rVV10 predicts that a two-dimensional crystal of monoclinic WO₂Cl₂ (Cc) (2-layer-thick film) has an ionization energy of 8.09 eV.
HISS gives the (100) surface of YHOSe (P21/m) (10.3 Å film) an ionization energy of 6.07 eV.
HISS predicts that tetragonal LaVO₄ (100) (P4/nbm) (film thickness 5.7 Å) has an ionization energy of 8.75 eV.
LDA gives monoclinic AgCdInS₃ (010) (Cm) (film thickness 4.1 Å) an ionization energy of 5.87 eV.
HISS predicts that a thin (112̄0)-oriented layer of Y₂PtAs₂ (~8 Å thick, indexed on the ordered crystal's axes, outermost Pt replaced by Pd) has an ionization energy of 3.97 eV.
rVV10 predicts that a two-dimensional crystal of monoclinic In₂TeSe (Cm) (4-layer-thick film) (remark: doubtful) has an ionization energy of 5.35 eV.
HISS gives orthorhombic In₂AlNP₂ (010) (Imm2) (film thickness 3.9 Å) an ionization energy of 5.14 eV.
vdW-DF3-opt2 predicts that trigonal Tl₂ZrF₆ (101̄0) (P3̄m1) (film thickness 10.5 Å) has an ionization energy of 7.68 eV.
HSE06 predicts that orthorhombic CoPTe (100) (Pmn2₁) (film thickness 5.4 Å) has an ionization energy of 5.08 eV.
LDA gives a two-dimensional crystal of monoclinic SiSSe (P2₁/c) (3-layer-thick film) an ionization energy of 6.13 eV.
r2SCAN+D3(BJ)-ATM predicts that the (11-20) surface of NaBC (P63/mmc) (5.6 Å film) has an ionization energy of 3.00 eV.
HISS+SOC predicts that monoclinic Cs₂Cd₂OSe₂ (010) (C2/m) (film thickness 8.7 Å) has an ionization energy of 5.08 eV.
r2SCAN predicts that orthorhombic CsRbTlBi (010) (Imm2) (film thickness 15.7 Å) has an ionization energy of 2.20 eV.
N12 predicts that tetragonal BeHg₃S₄ (100) (I4̄2m) (film thickness 5.6 Å) has an ionization energy of 5.95 eV.
r2SCAN predicts that the (010) surface of InGaN2 (Pmc21) (11.6 Å film) has an ionization energy of 4.90 eV.
PBEsol gives tetragonal MgCN₂ (110) (I4̄2d) (film thickness 12.6 Å) (remark: doubtful: the cells may differ in a second way, such as a distortion that only some of them made, so their differences needn't come from the stated change) an ionization energy of 6.36 eV.
r2SCAN gives rhombohedral MgCoO₃ (101̄1) (R3̄) (film thickness 8.1 Å) an ionization energy of 5.01 eV.
TM predicts that a two-dimensional crystal of TaWReS₆ has an ionization energy of 5.69 eV.
HSE06 predicts that trigonal KGeVCl₆ (112̄0) (P312) (film thickness 13.0 Å) has an ionization energy of 6.97 eV.
rVV10 gives a two-dimensional crystal of monoclinic NpSeO₅ (P2₁/m) (layer number N = 1) (remark: doubtful: the cells may be in different spin or electronic states, so their differences needn't come from the stated change) an ionization energy of 6.14 eV.
r2SCAN gives the (11-20) surface of CaZnOS (P63mc) (3.7 Å film) an ionization energy of 5.63 eV.
PBEsol gives monoclinic Cd₃Zn₃S₄Se₂ (100) (C2) (film thickness 12.1 Å) an ionization energy of 5.89 eV.
LDA predicts that tetragonal In₃Ga₂P₅ (100) (I4̄m2) (film thickness 8.0 Å) has an ionization energy of 5.33 eV.
r2SCAN gives monoclinic CaAlSiN₃ (100) (P2₁) (film thickness 9.8 Å) an ionization energy of 3.84 eV.